Computed values

Formula & Space group & System & Theory & Result \\
\hline
Al4Ba & No. 139 & neutral aluminum vacancy (V_Al) (4-fold site), Al-rich limit, 45-atom supercell & PET-OMAD-S (machine-learned potential) & E_form 1.21 eV \\
Ga2Al2PAs3 & P3m1 & - & GGA-PBE & calculated widest gap in the density of states around EF 0.946 eV; calculated HOMO-LUMO gap 0.946 eV \\
WTa (110) & No. 221 & 9.2 Å thick film & GGA-PBE & density of states within about 0.2 eV of the Fermi energy 0.840 states/eV per atom \\
MoNbS4 & No. 12 & two-dimensional (2D) nanosheet, 2 layers thick & PBE+D3(BJ) & density of states within about 0.2 eV of the Fermi energy 0.516 states/eV per atom \\